Simulation summary

formula	symmetry	case	functional	net magnetic moment μ [μB/atom]
MnBr<sub>2</sub>	C2/m, no. 12	0.5 GPa	r2SCAN+rVV10	0.00
Li<sub>2</sub>MnF<sub>6</sub>	Cmmm, no. 65	-	GGA-PBEsol	0.33